DFT results

IrLa2PtZn (P4/nmm) was studied in r²SCAN, where its imaginary part of the dielectric constant due to interband transitions at 0.5 eV equals 56, its imaginary part of the dielectric constant due to interband transitions at 0.75 eV equals 41, its imaginary part of the dielectric constant due to interband transitions at 1 eV equals 29, its imaginary part of the dielectric constant due to interband transitions at 1.25 eV equals 25, its imaginary part of the dielectric constant due to interband transitions at 1.5 eV equals 25 and its imaginary part of the dielectric constant due to interband transitions at 2 eV equals 22.

BCuPt2 (Cmcm) was studied in r²SCAN, where its imaginary part of the dielectric constant due to interband transitions at 3 eV equals 14 and its imaginary part of the dielectric constant due to interband transitions at 5 eV equals 7.2.

Within r²SCAN, CuPbTb (P63mc) is found to have an imaginary part of the dielectric constant due to interband transitions at 0.5 eV of 1.8, an imaginary part of the dielectric constant due to interband transitions at 0.75 eV of 4.7, an imaginary part of the dielectric constant due to interband transitions at 1 eV of 23, an imaginary part of the dielectric constant due to interband transitions at 1.25 eV of 18, an imaginary part of the dielectric constant due to interband transitions at 1.5 eV of 18 and an imaginary part of the dielectric constant due to interband transitions at 2 eV of 35.

Within r²SCAN+rVV10, PPtSe4 (C2/m) is found to have an imaginary part of the dielectric constant due to interband transitions at 0.5 eV of 9.5, an imaginary part of the dielectric constant due to interband transitions at 0.75 eV of 7.3, an imaginary part of the dielectric constant due to interband transitions at 1 eV of 4.4, an imaginary part of the dielectric constant due to interband transitions at 1.25 eV of 7.9, an imaginary part of the dielectric constant due to interband transitions at 1.5 eV of 10 and an imaginary part of the dielectric constant due to interband transitions at 2 eV of 11.

Ca4Ga3Si (Pmm2) was studied in r²SCAN, where its imaginary part of the dielectric constant due to interband transitions at 3 eV equals 10 and its imaginary part of the dielectric constant due to interband transitions at 5 eV equals 6.4.

Within r²SCAN, CaGe2PtRu (I-4m2) is found to have an imaginary part of the dielectric constant due to interband transitions at 3 eV of 12 and an imaginary part of the dielectric constant due to interband transitions at 5 eV of 6.8.

CaGaGeZn2 (Imm2) was studied in r²SCAN, where its imaginary part of the dielectric constant due to interband transitions at 3 eV equals 21 and its imaginary part of the dielectric constant due to interband transitions at 5 eV equals 6.4.

Within r²SCAN, BaIn9Sr2 (R-3m) is found to have an imaginary part of the dielectric constant due to interband transitions at 3 eV of 9.9 and an imaginary part of the dielectric constant due to interband transitions at 5 eV of 2.8.

Within r²SCAN, AuSnSr (Pnma) is found to have an imaginary part of the dielectric constant due to interband transitions at 0.5 eV of 17, an imaginary part of the dielectric constant due to interband transitions at 0.75 eV of 24, an imaginary part of the dielectric constant due to interband transitions at 1 eV of 25, an imaginary part of the dielectric constant due to interband transitions at 1.25 eV of 22, an imaginary part of the dielectric constant due to interband transitions at 1.5 eV of 16 and an imaginary part of the dielectric constant due to interband transitions at 2 eV of 18.

Au2Mg3Sc2Zn (P-4m2) was studied in r²SCAN, where its imaginary part of the dielectric constant due to interband transitions at 3 eV equals 12 and its imaginary part of the dielectric constant due to interband transitions at 5 eV equals 8.8.

Within r²SCAN, RhYZn (Pnma) is found to have an imaginary part of the dielectric constant due to interband transitions at 0.5 eV of 63, an imaginary part of the dielectric constant due to interband transitions at 0.75 eV of 39, an imaginary part of the dielectric constant due to interband transitions at 1 eV of 38, an imaginary part of the dielectric constant due to interband transitions at 1.25 eV of 29, an imaginary part of the dielectric constant due to interband transitions at 1.5 eV of 25 and an imaginary part of the dielectric constant due to interband transitions at 2 eV of 23.

Within r²SCAN, GaMoPt6 (P4/mmm) is found to have an imaginary part of the dielectric constant due to interband transitions at 3 eV of 24 and an imaginary part of the dielectric constant due to interband transitions at 5 eV of 7.1.

BiHf6Sn (Pm-3) was studied in r²SCAN, where its imaginary part of the dielectric constant due to interband transitions at 3 eV equals 14 and its imaginary part of the dielectric constant due to interband transitions at 5 eV equals 10.

TaRuCu2 (I4/mmm) was studied in r²SCAN, where its imaginary part of the dielectric constant due to interband transitions at 3 eV equals 31 and its imaginary part of the dielectric constant due to interband transitions at 5 eV equals 11.

H4NiRa (Cmcm) was studied in r²SCAN, where its imaginary part of the dielectric constant due to interband transitions at 0.5 eV equals 2.2, its imaginary part of the dielectric constant due to interband transitions at 0.75 eV equals 3.7, its imaginary part of the dielectric constant due to interband transitions at 1 eV equals 2.6, its imaginary part of the dielectric constant due to interband transitions at 1.25 eV equals 2.0, its imaginary part of the dielectric constant due to interband transitions at 1.5 eV equals 1.5 and its imaginary part of the dielectric constant due to interband transitions at 2 eV equals 4.6.

Within r²SCAN, Ga7MgZn2 (Cmmm) is found to have an imaginary part of the dielectric constant due to interband transitions at 0.5 eV of 98, an imaginary part of the dielectric constant due to interband transitions at 0.75 eV of 79, an imaginary part of the dielectric constant due to interband transitions at 1 eV of 53, an imaginary part of the dielectric constant due to interband transitions at 1.25 eV of 49, an imaginary part of the dielectric constant due to interband transitions at 1.5 eV of 66 and an imaginary part of the dielectric constant due to interband transitions at 2 eV of 40.

Within r²SCAN, CoGa2 (I4/mmm) is found to have an imaginary part of the dielectric constant due to interband transitions at 0.5 eV of 98, an imaginary part of the dielectric constant due to interband transitions at 0.75 eV of 61, an imaginary part of the dielectric constant due to interband transitions at 1 eV of 37, an imaginary part of the dielectric constant due to interband transitions at 1.25 eV of 27, an imaginary part of the dielectric constant due to interband transitions at 1.5 eV of 22 and an imaginary part of the dielectric constant due to interband transitions at 2 eV of 15.

Within r²SCAN, Ga2Pd9Sc (P4/mmm) is found to have an imaginary part of the dielectric constant due to interband transitions at 0.5 eV of 56, an imaginary part of the dielectric constant due to interband transitions at 0.75 eV of 46, an imaginary part of the dielectric constant due to interband transitions at 1 eV of 40, an imaginary part of the dielectric constant due to interband transitions at 1.25 eV of 31, an imaginary part of the dielectric constant due to interband transitions at 1.5 eV of 25 and an imaginary part of the dielectric constant due to interband transitions at 2 eV of 26.

Within r²SCAN, AsSb2Zr6 (Amm2) is found to have an imaginary part of the dielectric constant due to interband transitions at 3 eV of 10 and an imaginary part of the dielectric constant due to interband transitions at 5 eV of 7.2.

Within r²SCAN, Hf2NTiZr (P4/mmm) is found to have an imaginary part of the dielectric constant due to interband transitions at 3 eV of 16 and an imaginary part of the dielectric constant due to interband transitions at 5 eV of 9.2.

Within r²SCAN, Co4Fe5 (I4/mmm) is found to have an imaginary part of the dielectric constant due to interband transitions at 0.5 eV of 27, an imaginary part of the dielectric constant due to interband transitions at 0.75 eV of 23, an imaginary part of the dielectric constant due to interband transitions at 1 eV of 20, an imaginary part of the dielectric constant due to interband transitions at 1.25 eV of 16, an imaginary part of the dielectric constant due to interband transitions at 1.5 eV of 16 and an imaginary part of the dielectric constant due to interband transitions at 2 eV of 17.

Al6GaSc (Cmmm) was studied in r²SCAN, where its imaginary part of the dielectric constant due to interband transitions at 3 eV equals 17 and its imaginary part of the dielectric constant due to interband transitions at 5 eV equals 4.4.

Bi2Mg2Yb (P-3m1) was studied in r²SCAN+rVV10, where its imaginary part of the dielectric constant due to interband transitions at 3 eV equals 24 and its imaginary part of the dielectric constant due to interband transitions at 5 eV equals 9.5.

BaPtZn2 (R-3m) was studied in r²SCAN, where its imaginary part of the dielectric constant due to interband transitions at 3 eV equals 7.2 and its imaginary part of the dielectric constant due to interband transitions at 5 eV equals 4.6.